Y₂Zr₅N₈ (R3̄m), face: (0 0 1)
functional: r2SCAN
surface energy of the most stable (001) termination: 0.63 J m⁻²
WF of the (001) termination with the lowest surface energy: 3.53 eV

Mg₁₂Pt₉Zn₄ (F4̄3m)
functional: r2SCAN
enthalpy of formation: -0.71 eV per atom

Li₂Ni₂(SO₄)₃ (C2/c)
functional: r2SCAN+U
calculated E_g: 4.14 eV

NaAgBeSiS4 (I-4)
functional: r2SCAN
incompressibility: 60 GPa

CaY₄O₄TeF₄ (P4/mmm)
functional: r2SCAN
density: 5.10 g/cm³
E_compound − E_competing phases: 17 meV atom⁻¹
cohesive energy per atom: 6.42 eV per atom

HfSn4O6 (P-421c)
functional: HSE06
calculated smallest direct band-gap energy E_g,dir: 3.14 eV

Zn(OH)F (P-3m1)
functional: HSE06+D3
magnetic moment per atom: 0.00 μB/atom

magnesium tantalate (P3̄1m), (101̄2) facet
functional: r2SCAN
E_surf: 0.83 J m⁻²

Ni₂Cu₄₉Ge₆ (Cm), (001) facet
functional: RPBE
RPBE-calculated oxygen adsorption energy ΔE_O*: 0.59 eV
*CO adsorption energy ΔE from RPBE: -1.30 eV
O adsorption energy minus CO adsorption energy (RPBE): 1.89 eV

CuNi4O5 (Pnnm)
functional: r2SCAN+U
largest atomic magnetic moment: 1.65 μ_B
J_s: 0.00 T
energy change from FM to the most stable non-FM ordering: -100 meV per magnetic atom

BaSi(PO4)N (P3221)
functional: HSE06
calculated E_g: 5.17 eV

Pm8Al3N6 (P-3m1), neutral Al vacancy, Al-rich
functional: r2SCAN
formation energy E_f: 1.08 eV

RbNa₁₁Rh₆F₃₆ (P3), (0001) facet
functional: r2SCAN
E_surf: 0.16 J m⁻²

Ta₇TlTe₂ (P4/mmm)
functional: r2SCAN+rVV10
cell volume per atom: 21.3 A^3/atom

Ca4SiS2 (Cmmm)
functional: r2SCAN
remark: the magnetic order is undecided
magnetic moment per atom: 0.08 μB/atom

Sc₅Hf₃ (P6̄m2), (0001) facet
functional: PET-MAD, on structures that it relaxed and DFT didn't
remark: on the Sc side of (0001), next to Sc
ΔE‡(CH₄* dissociation, MLIP//MLIP): 0.23 eV
CH₄ dissociation TS energy from a machine-learning potential on structures it optimized: -0.01 eV
MLIP energy of adjacent coadsorbed CH₄ fragments (MLIP-relaxed structures): -1.90 eV